According to LAK on r²SCAN geometries, an O atom (bonded to 1 Ga and 2 Zn; to 2 Ga and 2 Zn without the defect; 1.91 Å from the defect) at an O vacancy (charge +2; the missing O was bonded to 1 In, 1 Ga and 2 Zn; nearest metals Zn at 1.9 Å, Ga at 2.1 Å, Zn at 2.5 Å, In at 3.0 Å and Ga at 3.1 Å) in InGaZnO₄ in the amorphous state (remark: such values missed their lab check; a learned potential made the glass) has a ¹⁷O C_Q of 5.14 MHz.
According to LAK on r²SCAN geometries, an O atom (bonded to 2 In and 2 Zn; 3.77 Å from the defect) at an O vacancy (charge +2; the missing O was bonded to 1 In and 3 Zn; nearest metals Zn at 1.9 Å, In at 2.6 Å, Zn at 2.7 Å, Zn at 2.7 Å and Zn at 3.1 Å) in amorphous oxide of In and Zn in the atomic ratio 1:3 (remark: such values missed their lab check; a learned potential made the glass) has a ¹⁷O C_Q of 2.07 MHz.